{"formula": "BeNa₂GeS₄", "sg": "I4̄", "case": "same cell size and shape as BeAg₂GeS₄", "xc": "HSE06+BSE", "median energy of the optical transitions [eV]": 6.888}
{"formula": "orthorhombic ZnSiN₂", "case": "shear strain of +5.4% between the [100] and [010] directions", "xc": "r2SCAN", "median energy of the optical transitions [eV]": 9.464, "energy relative to the unstrained cell [meV/atom]": 12.70, "shear stress [GPa]": 7.296}